DFT results

compound; case; functional; remark; initial-state O 1s binding-energy shift (relative to its element's mean in the defect-free film) [eV]; initial-state O 1s binding-energy shift (relative to the same atom without the defect) [eV]
amorphous In-Ga-Zn-O (In:Ga:Zn = 3:1:2); "O atom (bonded to 3 In and 1 Zn; 3.80 Å from the defect) at interstitial H (charge -1; as a hydroxyl; nearest metals Ga at 2.4 Å, Ga at 2.5 Å, In at 2.6 Å, In at 2.7 Å and Zn at 3.2 Å)"; r2SCAN; "not checked against measurements; a learned potential made the glass; it may ionize in a larger cell; metals trap two of the electrons, and in HSE06 such forms are almost never as stable as charge +1; without the cell's charged background, about 0.2 eV higher per unit of positive charge; with the core hole its sign may differ"; -0.29; -0.06
a-InGaO (In:Ga = 2:1); "O atom (bonded to 1 In and 2 Ga; to 2 In and 2 Ga without the defect; 2.74 Å from the defect) at interstitial H (charge -1; as H on metal; nearest metals In at 1.8 Å, In at 2.0 Å, Ga at 2.4 Å, Ga at 3.3 Å and Ga at 3.6 Å)"; r2SCAN; "not checked against measurements; a learned potential made the glass; usually not the lowest form at this charge; without the cell's charged background, about 0.2 eV higher per unit of positive charge; with the core hole its sign may differ"; 0.31; -0.53
a-GaZnO (Ga:Zn = 1:2); "O atom (bonded to 4 Zn; 3.81 Å from the defect) at an O vacancy (charge +2; the missing O was bonded to 1 Ga and 2 Zn; nearest metals Zn at 2.4 Å, Ga at 2.4 Å, Zn at 3.0 Å, Zn at 3.2 Å and Zn at 3.5 Å)"; r2SCAN; "not checked against measurements; a learned potential made the glass; without the cell's charged background, about 0.2 eV higher per unit of positive charge; with the core hole its sign may differ"; -0.26; 0.17
amorphous In-Ga-Zn-O (In:Ga:Zn = 1:1:2); "O atom (bonded to 2 In and 1 Ga; 3.49 Å from the defect) at an O vacancy (charge 0; the missing O was bonded to 1 In, 1 Ga and 2 Zn; nearest metals Ga at 1.6 Å, In at 1.6 Å, Zn at 2.7 Å, Zn at 2.9 Å and Ga at 3.1 Å)"; r2SCAN; "not checked against measurements; a learned potential made the glass; with the core hole its sign may differ"; -0.07; -0.08
a-GaZnO (Ga:Zn = 1:1); "O atom (bonded to 2 Ga and 1 Zn; 2.67 Å from the defect) at an O vacancy (charge 0; the missing O was bonded to 1 Ga and 3 Zn; nearest metals Zn at 1.5 Å, Zn at 1.6 Å, Zn at 1.9 Å, Ga at 1.9 Å and Zn at 3.7 Å)"; r2SCAN; "not checked against measurements; a learned potential made the glass; with the core hole its sign may differ"; -0.41; 0.33
a-GaZnO (Ga:Zn = 1:5); "O atom (bonded to 4 Zn; 2.54 Å from the defect) at interstitial H (charge +1; as a hydroxyl; nearest metals Zn at 2.4 Å, Zn at 2.4 Å, Zn at 2.5 Å, Zn at 2.5 Å and Zn at 2.7 Å)"; r2SCAN; "not checked against measurements; a learned potential made the glass; without the cell's charged background, about 0.2 eV higher per unit of positive charge; with the core hole its sign may differ"; -0.27; 0.16
a-InGaO (In:Ga = 1:5); "O atom (bonded to 3 Ga; 2.58 Å from the defect) at interstitial H (charge -1; as H on metal; nearest metals Ga at 1.5 Å, Ga at 2.2 Å, Ga at 2.6 Å, Ga at 3.2 Å and Ga at 3.3 Å)"; r2SCAN; "not checked against measurements; a learned potential made the glass; usually not the lowest form at this charge; without the cell's charged background, about 0.2 eV higher per unit of positive charge; with the core hole its sign may differ"; -0.24; 0.11
amorphous In-Ga-Zn-O (In:Ga:Zn = 5:1:6); "O atom (bonded to 2 In and 2 Zn; to 1 In and 3 Zn without the defect; 2.81 Å from the defect) at an O vacancy (charge 0; the missing O was bonded to 1 In and 2 Zn; nearest metals In at 1.3 Å, Zn at 1.7 Å, Zn at 2.7 Å, Zn at 2.8 Å and Zn at 3.2 Å)"; r2SCAN; "not checked against measurements; a learned potential made the glass; includes a lasting rearrangement of the glass; with the core hole its sign may differ"; 0.16; 0.23
a-InGaO (In:Ga = 3:1); "O atom (bonded to 4 In; 3.28 Å from the defect) at an O vacancy holding one H (charge +1; as H on metal; the missing O was bonded to 3 In and 1 Ga; nearest metals In at 2.0 Å, In at 2.1 Å, Ga at 2.1 Å, In at 2.7 Å and Ga at 3.7 Å)"; r2SCAN; "not checked against measurements; a learned potential made the glass; without the cell's charged background, about 0.2 eV higher per unit of positive charge; with the core hole its sign may differ"; 0.21; 0.07
amorphous InGaZnO4 (cooled at 3 K/ps); "O atom (neighbours Ga at 1.77 Å (which has 3 O), Ga at 1.83 Å (4 O), Zn at 2.08 Å (5 O); 3.12 Å from the defect) at an O vacancy (charge +2; the missing O was bonded to 1 In, 1 Ga and 1 Zn; nearest metals In at 2.1 Å, Ga at 2.4 Å, Zn at 2.7 Å, Ga at 3.6 Å and Ga at 3.7 Å)"; r2SCAN; "not checked against measurements; a learned potential made the glass; includes a lasting rearrangement of the glass; without the cell's charged background, about 0.2 eV higher per unit of positive charge; with the core hole its sign may differ"; 0.99; 0.89
amorphous In-Ga-Zn-O (In:Ga:Zn = 3:2:1); "O atom (bonded to 1 In and 2 Ga; 3.73 Å from the defect) at an O vacancy (charge +2; the missing O was bonded to 1 In and 2 Ga; nearest metals In at 2.2 Å, Ga at 2.4 Å, Ga at 3.2 Å, In at 3.7 Å and Ga at 3.8 Å)"; r2SCAN; "not checked against measurements; a learned potential made the glass; without the cell's charged background, about 0.2 eV higher per unit of positive charge; with the core hole its sign may differ"; 0.27; 0.18
amorphous In-Ga-Zn-O (In:Ga:Zn = 5:1:3); "O atom (bonded to 4 In; to 3 In without the defect; 2.97 Å from the defect) at an O vacancy holding one H (charge -1; as H on metal; the missing O was bonded to 2 In and 2 Zn; nearest metals In at 1.7 Å, In at 2.0 Å, Zn at 2.3 Å, Zn at 2.9 Å and Ga at 3.6 Å)"; r2SCAN; "not checked against measurements; a learned potential made the glass; it may ionize in a larger cell; metals trap two of the electrons, and in HSE06 such forms are almost never as stable as charge +1; without the cell's charged background, about 0.2 eV higher per unit of positive charge; with the core hole its sign may differ"; 0.00; 0.35